the gas-phase dissociative ionization e⁻ + NbO(NH2)2 → NbO(NH2) + NH2⁺ + 2 e⁻ by CCSD(T)//ωB97X-D3(BJ) (remark: not checked against measurements; some of this molecule's thresholds have a large triples correction) → thermochemical reaction threshold ΔE(0 K) 15.74 eV
electron-impact dissociative attachment of ScOF gas forming ScO and F⁻ by r2SCAN-D4//ωB97X-D3(BJ) (remark: not checked against measurements) → thermochemical reaction threshold ΔE(0 K) 2.82 eV
gas-phase dissociative electron attachment e⁻ + TeMe(vinyl) → TeMe + C2H3⁻ by CCSD(T)//ωB97X-D3(BJ) (remark: not checked against measurements) → thermochemical reaction threshold ΔE(0 K) 1.95 eV
gas-phase dissociative ionization e⁻ + Mo(CO)5(PMe3) → Mo(CO)5 + PMe3⁺ + 2 e⁻ by B2GP-PLYP-D3(BJ)//ωB97X-D3(BJ) (remark: not checked against measurements) → thermochemical reaction threshold ΔE(0 K) 9.94 eV
gas-phase dissociative electron attachment e⁻ + Zr(NCO)(OMe)3 → Zr(OMe)3 + NCO⁻ by B2GP-PLYP-D3(BJ)//ωB97X-D3(BJ) (remark: not checked against measurements) → thermochemical reaction threshold ΔE(0 K) 1.82 eV
gas-phase ion-pair formation e⁻ + CrO2H(OiPr) → CrO2H⁻ + OiPr⁺ (rearranged) + e⁻ by ωB97M-V//ωB97X-D3(BJ) (remark: not checked against measurements; the double hybrid and the other functionals disagree) → thermochemical reaction threshold ΔE(0 K) 5.88 eV
gas-phase dissociative electron attachment e⁻ + SiMe2Br → SiMe2⁻ + Br by B2GP-PLYP-D3(BJ)//ωB97X-D3(BJ) (remark: not checked against measurements) → thermochemical reaction threshold ΔE(0 K) 2.73 eV
gas-phase ion-pair formation e⁻ + GeH2Et2 → GeH2Et⁻ + C2H5⁺ + e⁻ by ωB97M-V//ωB97X-D3(BJ) (remark: not checked against measurements) → thermochemical reaction threshold ΔE(0 K) 9.69 eV
electron-impact dissociative attachment of CH3CCl3 gas forming CCl3CH2 and H⁻, parent molecule: 1,1,1-trichloroethane by PBE0-D3(BJ)//ωB97X-D3(BJ) (remark: not checked against measurements) → thermochemical reaction threshold ΔE(0 K) 3.64 eV
the gas-phase dissociative electron attachment e⁻ + InH(NEt2) → In(NEt2) + H⁻ by B2GP-PLYP-D3(BJ)//ωB97X-D3(BJ) (remark: not checked against measurements) → thermochemical reaction threshold ΔE(0 K) 0.37 eV
electron-attachment-induced fragmentation of vapor-phase GaBr2 into GaBr⁻ and neutral Br by CCSD(T)//ωB97X-D3(BJ) (remark: not checked against measurements) → thermochemical reaction threshold ΔE(0 K) 1.16 eV
gas-phase DEA pathway from HN3 to the fragment anion NH⁻ and its neutral counterpart N2, parent molecule: hydrazoic acid by CCSD(T)//ωB97X-D3(BJ) (remark: not checked against measurements) → thermochemical reaction threshold ΔE(0 K) 0.23 eV
gas-phase ion-pair formation e⁻ + HfCpCl2 → HfCpCl⁺ + Cl⁻ + e⁻ by CCSD(T)//ωB97X-D3(BJ) (remark: not checked against measurements) → thermochemical reaction threshold ΔE(0 K) 8.24 eV
the gas-phase dissociative electron attachment e⁻ + Zn(CF3)2 → Zn(CF3)⁻ + CF3 by PBE0-D3(BJ)//ωB97X-D3(BJ) (remark: not checked against measurements) → thermochemical reaction threshold ΔE(0 K) 1.21 eV
the gas-phase dissociative ionization e⁻ + AlMe2(SMe) → AlMe(SMe) + CH3⁺ + 2 e⁻ by B2GP-PLYP-D3(BJ)//ωB97X-D3(BJ) (remark: not checked against measurements) → thermochemical reaction threshold ΔE(0 K) 13.18 eV
gas-phase electron-impact dissociative ionization e + WFCl3 → WFCl2⁺ + Cl + 2e by PBE0-D3(BJ)//ωB97X-D3(BJ) (remark: not checked against measurements; a ground state's spin is unsure) → thermochemical reaction threshold ΔE(0 K) 12.08 eV
electron-attachment-induced fragmentation of vapor-phase CClI2 into CI2⁻ and neutral Cl by ωB97M-V//ωB97X-D3(BJ) (remark: not checked against measurements) → thermochemical reaction threshold ΔE(0 K) 0.97 eV
I⁻ formation from gaseous PI2 by electron-induced ion-pair dissociation, leaving PI⁺ by CCSD(T)//ωB97X-D3(BJ) (remark: not checked against measurements) → thermochemical reaction threshold ΔE(0 K) 7.55 eV
gas-phase dissociative ionization e⁻ + HfEt(NMe2) → HfEt + NMe2⁺ + 2 e⁻ by PBE0-D3(BJ)//ωB97X-D3(BJ) (remark: not checked against measurements; the spin-orbit correction may lower a closed shell slightly too much; a ground state's spin is unsure; the ion is taken intact, though it has a lower isomer) → thermochemical reaction threshold ΔE(0 K) 12.59 eV
gas-phase electron-impact dissociative ionization SnF3I + e⁻ → I⁺ + SnF3 + 2e⁻ by ωB97M-V//ωB97X-D3(BJ) (remark: not checked against measurements) → thermochemical reaction threshold ΔE(0 K) 12.71 eV
O⁻ formation from gaseous AlOCl by electron-induced ion-pair dissociation, leaving AlCl⁺ by ωB97M-V//ωB97X-D3(BJ) (remark: not checked against measurements) → thermochemical reaction threshold ΔE(0 K) 11.99 eV
gas-phase dissociative ionization e⁻ + SiF2(OMe) → SiF(OMe)⁺ + F + 2 e⁻ by PBE0-D3(BJ)//ωB97X-D3(BJ) (remark: not checked against measurements) → thermochemical reaction threshold ΔE(0 K) 13.87 eV
gas-phase electron-impact dissociative ionization LaO(OH) + e⁻ → O⁺ + La(OH) + 2e⁻ by B2GP-PLYP-D3(BJ)//ωB97X-D3(BJ) (remark: not checked against measurements) → thermochemical reaction threshold ΔE(0 K) 20.76 eV
gas-phase electron-impact dissociative ionization SnFI + e⁻ → I⁺ + SnF + 2e⁻ by r2SCAN-D4//ωB97X-D3(BJ) (remark: not checked against measurements) → thermochemical reaction threshold ΔE(0 K) 13.24 eV